reaction MoO2(acac)2* → MoO2(acac)* + acac* on Mo(110) precovered with 11.4 Si per nm², 1.75 nm² cell, acac: acetylacetonate
functional: optB88-vdW//rev-vdW-DF2
remark: the same calculation in rev-vdW-DF2 missed its lab check on clean surfaces' barriers; the barrier may be too high, as the path starts above the reactants' lowest state; DFT didn't follow the whole path
barrier height from the adsorbed reactant to the transition state: 1.05 eV
apparent activation energy relative to the gas-phase reactant: -2.30 eV

splitting of H2* into 2 H* on Si-terminated tetragonal WSi2(112) with F precoverage of 7.2 per nm², A = 1.24 nm²
functional: optB88-vdW//rev-vdW-DF2
remark: the same calculation in rev-vdW-DF2 missed its lab check on clean surfaces' barriers; the surface itself rearranges; may include a further rebuilding of the surface
barrier height from the adsorbed reactant to the transition state: 1.12 eV
reverse activation barrier from the separately adsorbed products: 1.52 eV
apparent activation energy relative to the gas-phase reactant: 1.00 eV
ETS(covered) − ETS(clean), both relative to the gas phase: 0.36 eV

the reaction Rh(MeCp)(chd)* → Rh(chd)* + (MeCp)* on Rh(111) precovered with 7.6 CO per nm², 1.57 nm² cell, chd: 1,3-cyclohexadiene
functional: optB88-vdW//rev-vdW-DF2
remark: the same calculation in rev-vdW-DF2 missed its lab check on clean surfaces' barriers; the saddle is mainly another motion than the bond's breaking
barrier height from the adsorbed reactant to the transition state: 0.37 eV

reaction SiH2Cl2* → SiHCl2* + H* on Si-terminated IrSi(011) (axes b < a < c) precovered with 2.5 CH2CHCH2 per nm², A = 1.57 nm²
functional: r2SCAN+rVV10//rev-vdW-DF2
remark: the same calculation in rev-vdW-DF2 missed its lab check on clean surfaces' barriers
barrier height from the adsorbed reactant to the transition state: 0.73 eV
reverse activation barrier from the separately adsorbed products: 2.54 eV
apparent activation energy relative to the gas-phase reactant: 0.34 eV
ETS(covered) − ETS(clean), both relative to the gas phase: 0.85 eV

SiH2Cl2* → SiH2Cl* + Cl* on NbSi2(10-12), Si-terminated, 7.8 CH3O nm⁻² precoverage, A = 1.53 nm²
functional: optB88-vdW//rev-vdW-DF2
remark: the same calculation in rev-vdW-DF2 missed its lab check on clean surfaces' barriers; the surface itself rearranges; an adsorbed state may be short-lived; it may split as it lands; the layer rearranges into a higher form than its reference, and a lower one may exist; only an estimate, as no saddle converged; further bonds break past the saddle
barrier height from the adsorbed reactant to the transition state: 1.74 eV

reaction cyclo[CCHCHCHCH]* → CHCHCHCHC* on Si/Ti-terminated C54-TiSi2(131) (axes a < b < c)
functional: r2SCAN+rVV10//rev-vdW-DF2
remark: the same calculation in rev-vdW-DF2 missed its lab check
barrier height from the adsorbed reactant to the transition state: 1.78 eV

reaction Mo(N(CH3)2)4* → Mo(CH3NCH2)(N(CH3)2)3* + H* on Si-terminated tetragonal MoSi2(112) precovered with 19.4 Mo per nm², A = 1.65 nm²
functional: optB88-vdW//rev-vdW-DF2
remark: the same calculation in rev-vdW-DF2 missed its lab check on clean surfaces' barriers
barrier height from the adsorbed reactant to the transition state: 0.35 eV
apparent activation energy relative to the gas-phase reactant: -4.84 eV

IrH(PF3)4* → Ir(PF3)4* + H* on Ir(111) already carrying 5.0 × 10¹⁴ O adatoms/cm², A = 1.61 nm²
functional: RPBE//rev-vdW-DF2
remark: the saddle is mainly another motion than the bond's breaking; the reactant is unbound in this method, so this means little; the top lies below the separated reactants or products
barrier height from the adsorbed reactant to the transition state: 1.61 eV

reaction iPr-dad* → CH3CH(CH3)NCHCH* + CH3CH(CH3)N* on Ni/Si-terminated NiSi(010) (axes b < a < c), iPr-dad: 1,4-diisopropyl-1,4-diazabutadiene
functional: optB88-vdW//rev-vdW-DF2
remark: the same calculation in rev-vdW-DF2 missed its lab check
barrier height from the adsorbed reactant to the transition state: 0.59 eV
apparent activation energy relative to the gas-phase reactant: -2.74 eV

the reaction SiH3N(CH3)2* → SiH2N(CH3)2* + H* on Si-terminated TaSi2(10-12) precovered with 6.5 I per nm², 1.53 nm² cell
functional: optB88-vdW//rev-vdW-DF2
remark: the same calculation in rev-vdW-DF2 missed its lab check on clean surfaces' barriers; the surface itself rearranges; an adsorbed state may be short-lived; it may split as it lands; the search may have missed a lower arrangement of the layer
barrier height from the adsorbed reactant to the transition state: 2.07 eV

the reaction PH3* → PH2* + H* on Cu(111)
functional: optB88-vdW//rev-vdW-DF2
remark: the same calculation in rev-vdW-DF2 missed its lab check
barrier height from the adsorbed reactant to the transition state: 0.71 eV
apparent activation energy relative to the gas-phase reactant: -0.07 eV

the reaction Si3H8* → SiH3SiHSiH3* + H* on Si-terminated NiSi2(111) precovered with 15.6 Si per nm², 1.15 nm² cell
functional: r2SCAN+rVV10//rev-vdW-DF2
remark: the same calculation in rev-vdW-DF2 missed its lab check on clean surfaces' barriers
barrier height from the adsorbed reactant to the transition state: 0.71 eV
apparent activation energy relative to the gas-phase reactant: 0.26 eV

reaction Ti(CH3)Cl3* → Ti(CH2)Cl3* + H* on Al-terminated γ-TiAl(110) precovered with 8.8 CH3 per nm², A = 1.37 nm²
functional: r2SCAN+rVV10//rev-vdW-DF2
remark: the same calculation in rev-vdW-DF2 missed its lab check on clean surfaces' barriers; the surface itself rearranges; the layer has a lower arrangement that the search missed; the search may have missed a lower arrangement of the layer; may include a further rebuilding of the surface; the layer is metastable; only an estimate, as no saddle converged; the slab's lower magnetic state isn't used
barrier height from the adsorbed reactant to the transition state: 1.36 eV

the reaction CH3NH* → CH2NH* + H* on Al-terminated D023-ZrAl3(110)
functional: optB88-vdW//rev-vdW-DF2
remark: the same calculation in rev-vdW-DF2 missed its lab check
barrier height from the adsorbed reactant to the transition state: 2.10 eV

reaction Si2Cl6* → 2 SiCl3* on Si-terminated PtSi(011) (axes b < a < c) precovered with 3.8 PF3 per nm², A = 1.58 nm²
functional: RPBE//rev-vdW-DF2
remark: the layer has a lower arrangement that the search missed; the surface itself rearranges; only an estimate, as no saddle converged; the reactant is unbound in this method, so this means little
barrier height from the adsorbed reactant to the transition state: 2.97 eV

Si3H8* → SiH3SiH2* + SiH3* on CO-precovered (3.4 nm⁻²) Co/Si-terminated CoSi(100), A = 1.17 nm²
functional: RPBE//rev-vdW-DF2
remark: it may split as it lands; the barrier may be too low, as DFT didn't follow the whole path
barrier height from the adsorbed reactant to the transition state: 0.55 eV

reaction AlI* → Al* + I* on Al/Cu-terminated θ-CuAl2(101)
functional: optB88-vdW//rev-vdW-DF2
remark: the same calculation in rev-vdW-DF2 missed its lab check
barrier height from the adsorbed reactant to the transition state: 0.24 eV
apparent activation energy relative to the gas-phase reactant: -1.67 eV

CH3C(C)CH3* → CH3C(C)CH2* + H* on Al/Ru-terminated RuAl(110)
functional: rev-vdW-DF2
remark: this method missed its lab check
barrier height from the adsorbed reactant to the transition state: 0.63 eV

splitting of surface-bound (CH3)2NNH2 into surface-bound CH3N(CH2)NH2 and one H adatom on Ru(0001) with C6H5C2H5 preadsorbed at an areal density of 1.3 nm⁻², 1.59 nm² cell, PhEt: ethylbenzene
functional: optB88-vdW//rev-vdW-DF2
remark: the same calculation in rev-vdW-DF2 missed its lab check on clean surfaces' barriers
barrier height from the adsorbed reactant to the transition state: 0.82 eV

elementary step Ir(CO)* → CO* + Ir* on an Al/Ir-terminated IrAl(110) slab carrying 6.8 preadsorbed Al(CH3) per nm², A = 1.02 nm²
functional: optB88-vdW//rev-vdW-DF2
remark: the same calculation in rev-vdW-DF2 missed its lab check on clean surfaces' barriers; the barrier may be too high, as the path starts above the reactants' lowest state
barrier height from the adsorbed reactant to the transition state: 2.97 eV
ETS(covered) − ETS(clean), both relative to the gas phase: -0.03 eV

Al(C2H5)2(Cp)* ⟶ Al(C2H5)2* + (Cp)* on Al/Sc-terminated Al3Sc (111)
functional: optB88-vdW//rev-vdW-DF2
remark: the same calculation in rev-vdW-DF2 missed its lab check; an adsorbate's ring lies on the surface, and has nearly left its metal
barrier height from the adsorbed reactant to the transition state: 0.06 eV

CH3F* → CH3* + F* on the Al-terminated Ni2Al3(10-11) surface
functional: rev-vdW-DF2
remark: this method missed its lab check; a structure isn't fully relaxed
barrier height from the adsorbed reactant to the transition state: 0.31 eV
apparent activation energy relative to the gas-phase reactant: -0.05 eV

reaction RhF6* → RhF5* + F* on Si-terminated MnP-type RhSi(011) (axes b < a < c) precovered with 3.8 N(CH3)2 per nm², A = 1.58 nm²
functional: optB88-vdW//rev-vdW-DF2
remark: the same calculation in rev-vdW-DF2 missed its lab check on clean surfaces' barriers; the layer rearranges into a higher form than its reference, and a lower one may exist
barrier height from the adsorbed reactant to the transition state: 0.18 eV

MoI4* → MoI3* + I* on Mo3Si(110), Si-terminated, 7.4 CH3 nm⁻² precoverage, A = 1.35 nm²
functional: rev-vdW-DF2
remark: this method missed its lab check on clean surfaces' barriers; the layer has a lower arrangement that the search missed; the layer rearranges into a higher form than its reference, and a lower one may exist; only an estimate, as no saddle converged
barrier height from the adsorbed reactant to the transition state: 0.60 eV